Computed values

Within r²SCAN, SrBiBS4 in C2/m (-2.4% biaxial strain in the (100) plane) (remark: without LO-TO splitting) is found to have a maximum zone-center phonon frequency (no LO-TO splitting) of 918 cm-1.
InAlAsP in P222$_1$, no. 17 was studied in HSE06, where its computed lowest direct band-gap energy E$_{dir}$ equals 1.817 eV.
Within optB88-vdW, ZnTeO4 in P2/c (at 4 GPa) is found to have a computed lowest direct band-gap energy E$_{dir}$ of 1.476 eV.
AgGaSeTe in Cc, no. 9 was studied in optB88-vdW (remark: doubtful: the gap is so narrow that the bands may be crossed or inverted), where its computed band gap E$_g$ equals 0.1 eV.
NbMo$_3$CN$_3$ in P3m1, no. 156 was studied in rev-vdW-DF2, where its mean density of states in a window of roughly ±0.2 eV centred on E$_F$ equals 0.324 states/eV per atom.
ZrCoGe$_2$ in P4/nmm, no. 129 was studied in HSE06, where its formation energy per atom equals -0.5 eV atom⁻¹.
Within rVV10, TaPt$_2$S$_3$Se$_3$ in P3m1, no. 156 (uniaxial strain ε = -2.4% along [1$\bar{1}$00]) (remark: without LO-TO splitting) is found to have a maximum zone-center phonon frequency (no LO-TO splitting) of 317 cm-1.
Co$_4$SbAs$_3$S$_4$ in P1, no. 1 was studied in MS1, where its ΔE$_{mix}$ vs. Pca21 CoAsS and Pca21 CoSbS equals 19.48 meV atom⁻¹.